compound  space group  system  experimental value  functional  remark  electron effective mass [m_0]
C6Br6  P21/c  +1.5% biaxial strain in the (100) plane, other dimensions held  -  r2SCAN+D3(BJ)-ATM+SOC  -  0.67
rhombohedral CSe₂  #167  at 1 GPa  -  LDA  -  1.11
tetragonal SnCs₂Br₄I₂  #139  -  -  PBEsol  -  0.28
tetragonal ZnHg₂MgTe₄  #115  -  -  HSE06  -  0.08
Ta2MoO8  Cmm2  +2.4% biaxial strain in the (100) plane, other dimensions held  -  PBEsol  doubtful  4.24
trigonal B₃P₂As  #156  -  -  PBEsol  -  0.31
hexagonal LuCaNaH₆  #174  -0.8% biaxial strain in the (11-20) plane  -  PBEsol+D3(BJ)  doubtful  1.04
triclinic C₄H₆N₂O₄  #2  at 2 GPa  -  r2SCAN+D3(BJ)-ATM  -  4.42
cassiterite (SnO₂)  -  +3% biaxial strain in the (100) plane, other dimensions held  unstrained SnO2 (P42/mnm): electron mass = 0.3 m_e (density-of-states)  r2SCAN  -  0.18
cubic PbCsBr₃  #221  -  -  TASK  -  0.24
trigonal Bi₂Te₃  #164  -2% biaxial strain in the (0001) plane  unstrained Bi2Te3 (tetradymite, R-3m): electron mass = 0.58 m_e (density-of-states)  rev-vdW-DF2  -  0.11
MgPbP2  I-42d  +1.6% uniaxial strain along [001]  -  GAM  -  0.09